Calculations on Y2AuSi2 (space group P4/mbm) with DFT (LDA) yield a density of states within about 0.2 eV of the Fermi energy of 0.562 states/eV per atom.